First-principles data

HSE06 gives YNa3Si2O7 [P6_3] a calculated direct band gap of 5.79 eV and a calculated band-gap energy (incl. SOC) of 5.76 eV.